Simulation summary

PET-MAD-S 1.6 (machine-learned potential) run on LaY5As6 (C2/m), +2% biaxial strain in the (010) plane finished: cell volume per atom = 26.2 Å3/atom
HSEsol run on orthorhombic CuPt2Pd2 (Cmcm, orthorhombic) finished: calculated bandgap energy = 0.00 eV
MACE-MPA-0 (machine-learned potential) run on tetragonal Al4Nb2Lu (I4/mmm, tetragonal) finished: Hill shear modulus = 64.24 GPa, Young's modulus (Voigt–Reuss–Hill average) = 164.2 GPa, c11 = 175.6 GPa, c12 = 93.04 GPa, c13 = 81.97 GPa, c33 = 252.2 GPa
DFT (LDA) run on B20 chromium monogermanide (P2_13, cubic) finished: DOS near EF (about ±0.2 eV) = 0.942 states/eV per atom, spin polarization near the Fermi level = 34.63 %, largest local magnetic moment (spin contribution) = 0.891 Bohr magnetons
MACE-MPA-0 (machine-learned potential) run on AlPO2Se2 (P1) (remark: without LO-TO splitting) finished: ω_max(Γ) = 958 cm^-1
DFT-r2SCAN run on tetragonal TaO2 (tantalum(IV) oxide) (I4_1/a, tetragonal), +1.5% shear strain between [110] and [001] finished: reciprocal of the direction-averaged inverse hole effective mass = 2.542 m_0, energy relative to the unstrained structure = 0.861 meV atom⁻¹, shearing stress (τ) = 1.556 GPa
DFT-r2SCAN run on trigonal PdCo2Ni (P3m1, trigonal) finished: cell volume per atom = 11.9 Å3/atom
DFT-r2SCAN run on Nb2Au (C2/m) finished: Debye temperature ΘD from the average sound velocity = 269.2 K